Task: estimate the transition-state theory on rev-vdW-DF2//r²SCAN+rVV10 (no better than guessing on published processes) result for the initial uptake of tetrakis(ethylmethylamido)hafnium after the inhibitor butanethiol (100 Pa; a full layer wherever it stays) on bare copper(111) versus amorphous SiO2, OH coverage 4.1 nm⁻² (precursor at 10 Pa) (remark: this method missed its lab check on sticking probabilities; first steps on ideal surfaces, not a film's selectivity; one patch of a glass that a learned potential made; the limits are for a further step that takes 1 s or no time; the slab has a lower form; this approach missed its lab check on selectivity; uptake on Cu(111) is rough; uptake on SiO2 may be too high).
Answer: lower bound on the base-10 logarithm of the uptake rate on Cu(111) relative to SiO2 at 150 °C -41.7, lower bound on the base-10 logarithm of the uptake rate on Cu(111) relative to SiO2 at 250 °C -35.3, upper limit of the common logarithm of the uptake rate on Cu(111) divided by that on SiO2, 150 °C -28.1 and upper limit of the common logarithm of the uptake rate on Cu(111) divided by that on SiO2, 250 °C -24.3